Simulation summary

vdW-DF3-opt2 predicts that monoclinic Hf2Zr3Se4Te6 (space group No. 8) has a density of states within about 0.4 eV of the Fermi energy of 0.272 states/eV per atom. HSE06 gives a neutral As vacancy (next to 4 Ga) in Ga5Al3N6As2 (space group P3m1) (48-atom cell) a density of states within about 0.4 eV of the Fermi energy of 0.070 states/eV per atom. r2SCAN gives cubic ScPtNiSn (space group No. 216) a density of states within about 0.4 eV of the Fermi energy of 0.567 states/eV per atom. MS1 gives a substitutional zirconium impurity at the vanadium site (next to 1 Rh and 13 V) in tetragonal V7Rh (space group No. 139) (1 in 28) a density of states within about 0.4 eV of the Fermi energy of 1.036 states/eV per atom. r2SCAN gives C substituting for N (next to 3 Sc and 3 Zr) in Sc5Zr3N8 (space group R-3m) (1 in 16) a density of states within about 0.4 eV of the Fermi energy of 0.184 states/eV per atom. TM predicts that Mg2ScPd2 (space group P-3m1) has a density of states within about 0.4 eV of the Fermi energy of 0.555 states/eV per atom. SG4 predicts that neutral niobium on the rhodium site in cubic NbRhCu4 (space group No. 216) (24-atom cell) has a density of states within about 0.4 eV of the Fermi energy of 0.678 states/eV per atom. PBEsol predicts that neutral titanium on the silicon site (next to 2 Ir and 7 Ti) in orthorhombic Ti3Ir2Si3 (space group No. 63) (48-atom cell) has a density of states within about 0.4 eV of the Fermi energy of 0.661 states/eV per atom. rVV10 gives the neutral oxygen interstitial in hexagonal HfTe2 (space group No. 186) (24-atom cell) a density of states within about 0.4 eV of the Fermi energy of 0.199 states/eV per atom. BEEF-vdW predicts that cubic TaRhCoZn (space group No. 216) has a density of states within about 0.4 eV of the Fermi energy of 0.618 states/eV per atom, an electron spin polarization in an energy window around E_F of 30.09 % and a maximum site-projected spin moment of 0.789 Bohr magnetons. r2SCAN predicts that a neutral O vacancy in Ti5Si3O (space group P63/mcm) (36-atom cell) has a density of states within about 0.4 eV of the Fermi energy of 0.536 states/eV per atom. r2SCAN gives neutral gold on the indium site in monoclinic AuIn (space group No. 11) (24-atom cell) a density of states within about 0.4 eV of the Fermi energy of 0.310 states/eV per atom. HISS predicts that monoclinic PtPdV6SiGe3 (space group No. 6) has a density of states within about 0.4 eV of the Fermi energy of 0.360 states/eV per atom. LDA gives rutile VO2 a density of states within about 0.4 eV of the Fermi energy of 0.608 states/eV per atom, an electron spin polarization in an energy window around E_F of 62.62 % and a maximum site-projected spin moment of 0.964 Bohr magnetons. mBEEF gives hexagonal SrNi2Zn3 (space group No. 191) a density of states within about 0.4 eV of the Fermi energy of 0.473 states/eV per atom. WC predicts that monoclinic Zn2Ag3 (space group No. 12) has a density of states within about 0.4 eV of the Fermi energy of 0.252 states/eV per atom.